Formula	Symmetry	System	Functional	Remark	Result	expt.
FeAu₃F₆	P3̄1m, trigonal	-	r2SCAN+U	-	mass per unit volume 8.00 g/cm³	-
BaAg2Hg2S4	Pccm	-	r2SCAN+rVV10	-	mass per unit volume 5.61 g/cm³; cohesive energy 3.10 eV/atom	-
CrGe₂O₆	Amm2, orthorhombic	-	r2SCAN+U	the magnetic order is undecided	magnetic moment per atom 0.2 Bohr magnetons per atom	-
Tl6VI8	I4/mmm	double counting: following, kelvin: 600	PBEsol+DMFT at 600 K, paramagnetic	-	computed energy gap of the paramagnetic state from dynamical mean-field theory 1.6 eV; largest screened local moment along one axis from paramagnetic DMFT 3.0 μ_B; maximum instantaneous local moment along a single axis (DMFT) 3.07 μ_B	-
Rh3PS4	Cc	-	r2SCAN	-	bulk modulus 154 GPa	-
Nb2RuB2	P4/mnc	-	r2SCAN	-	enthalpy of formation -0.7 eV/atom	-
Nb2O3	C2/c	-	r2SCAN	-	mass per unit volume 6.69 g/cm³; cohesive energy 6.68 eV/atom; total density of states (TDOS) at E_F 0.37 per eV per atom	-
CaPbSiO₅	P1̄, triclinic	-	r2SCAN	-	enthalpy of formation -2.4 eV/atom	-
Hf₂CN	P4/mmm, tetragonal	-	r2SCAN	-	mass per unit volume 13.22 g/cm³; decomposition energy (negative if stable) 12 meV/atom; cohesive energy 7.84 eV/atom; total density of states (TDOS) at E_F 0.21 per eV per atom	-
WTc₂Si	Fm3̄m, cubic	-	rev-vdW-DF2	-	computed bandgap energy 0.0 eV	-
Mn₂(SeO₃)(SeO₄)	R3, rhombohedral	-	r2SCAN+U+rVV10	-	mass per unit volume 4.00 g/cm³	-
YbUO4	P4/mbm	-	r2SCAN	-	volume per atom 12 Å³/atom	-
K₂PbO₃	P6₃/mcm, hexagonal	-	DD-r2SCANH with spin-orbit coupling	-	DD-r²SCANH direct–fundamental gap difference E_g,dir − E_g 0.11 eV	-
BiHgO₂Br	C2/c, monoclinic	-	DD-r2SCANH with spin-orbit coupling	-	DD-r²SCANH direct–fundamental gap difference E_g,dir − E_g 0.09 eV	-
Rb₂NaBa₂BiI₄	P2/m, monoclinic	-	r2SCAN	-	enthalpy of formation -1.6 eV/atom	-
Cs4Cu4Fe3S8	I222	-	r2SCAN	-	maximum local moment m_max 3.39 μ_B; magnetic polarization J 0.11 T; E(lowest non-FM order) − E(FM) -142 meV per magnetic atom	-
FeTiO3	Pna21	-	r2SCAN+U	-	maximum local moment m_max 3.40 μ_B; magnetic polarization J 0.00 T; E(lowest non-FM order) − E(FM) -18.8 meV per magnetic atom	FeTiO3 (R-3): ordered moment = 4 μB (for Fe, approximate, neutron diffraction)
MgB₄O₇	Pmn2₁, orthorhombic	-	r2SCAN	-	clamped-ion permittivity ε_∞ computed with the r2SCAN functional 2.81	-
LuFe₄Hf₃O₁₂	Cmcm, orthorhombic	-	r2SCAN+U	-	mass per unit volume 8.90 g/cm³; decomposition energy (negative if stable) 65 meV/atom	-
Sc₂Hf₂ZrPt₅	Cmcm, orthorhombic	-	r2SCAN	-	enthalpy of formation -1.2 eV/atom	-
CuZn₂AlTe₄	I4̄2m, tetragonal	-	r2SCAN	-	decomposition energy (negative if stable) 0 meV/atom	-
Sr₃SnRuO₇	I4mm, tetragonal	-	r2SCAN	the magnetic order is undecided	magnetic moment per atom 0.2 Bohr magnetons per atom	-
NaBe₂F₅	Cc, monoclinic	start: r²SCAN	G₀W₀@r2SCAN	-	minimum direct G0W0 band gap (r2SCAN starting point) 12.53 eV; ΔE_g (direct minus fundamental, G0W0 from r²SCAN) 0.03 eV	-
K₄CuO₂Br₂	Ibam, orthorhombic	-	r2SCAN+rVV10	-	enthalpy of formation -1.5 eV/atom	-